Calculated properties

* CoAuSi2 (Pmn21, no. 31), Si_Au⁰, 32-site supercell, all Δμ = 0 relative to the elemental phases: DFT-PBE (remark: doubtful: it includes the strain energy of another functional's geometry) E_f 0.56 eV
* Ga4AlAs5 (Cm), neutral Ga vacancy (site 4 of 4), 30-atom cell, from the pure elements: PET-OMAD-S (machine-learned potential) E_f 3.19 eV
* TaNb5N6 (Pmm2, no. 25), Va_N⁰ (site 2 of 4), 24-site supercell, all Δμ = 0 relative to the elemental phases: DFT-PBEsol E_f 4.95 eV
* WMo2ReS8 (Pmm2, no. 25), S_Mo⁰ (site 1 of 2), 24-site supercell, all Δμ = 0 relative to the elemental phases: PET-MAD-S 1.6 (machine-learned potential) (remark: doubtful: it includes the strain energy of another functional's geometry) E_f 5.51 eV
* InAl2AsSb2 (I-4m2), neutral As vacancy, 30-atom cell, from the pure elements: DFT (LDA) (remark: doubtful) E_f 3.54 eV
* Hg2SiO4 (Fddd, no. 70), Va_Hg⁰, 28-site supercell, all Δμ = 0 relative to the elemental phases: PBE+D3(BJ) E_f 3.66 eV
* rock-salt indium nitride (Fm-3m, no. 225), Va_N⁰, 32-atom simulation cell, N-rich chemical potentials: DFT-PBEsol E_f 1.39 eV
* TiSiC2 (P3m1, no. 156), Va_C⁰ (site 8 of 8), 48-site supercell, all Δμ = 0 relative to the elemental phases: LAK (remark: doubtful: it includes the strain energy of another functional's geometry) E_f 1.75 eV
* GaNbC2 (P63mc), neutral Ga vacancy, 32-atom cell, from the pure elements: PBE+rVV10L (remark: doubtful: it includes the strain energy of another functional's geometry) E_f 4.63 eV
* VSiC2 (P63mc, no. 186), Si_C⁰ (next to 3 Si and 1 V), 32-site supercell, all Δμ = 0 relative to the elemental phases: DFT (LDA) (remark: doubtful: it includes the strain energy of another functional's geometry) E_f 2.10 eV
* 9R Li (R-3m), neutral Li vacancy (site 1 of 2), 48-atom cell, from the pure elements: rSCAN (remark: doubtful: it includes the strain energy of another functional's geometry) E_f 0.58 eV
* TaNb3N4 (Cm, no. 8), Va_Nb⁰ (site 2 of 3), 24-site supercell, all Δμ = 0 relative to the elemental phases: DFT-r2SCAN E_f 3.51 eV
* GeSiO4 (Cmmm), neutral Si vacancy, 24-atom cell, from the pure elements: DFT-PBEsol E_f 14.22 eV
* β-silicon nitride, Va_Si⁰, 28-atom simulation cell, N-rich chemical potentials: PBE+D3(BJ) (remark: doubtful: it includes the strain energy of another functional's geometry) E_f 8.47 eV
* GaAl3N2As2 (R3m), neutral Ga-on-As antisite (next to 4 Al), 32-atom cell, from the pure elements: DFT-PBEsol E_f 1.08 eV
* Sc3GaN4 (P4/mmm, no. 123), Va_Ga⁰, 32-site supercell, all Δμ = 0 relative to the elemental phases: PET-MAD-S 1.6 (machine-learned potential) E_f 4.20 eV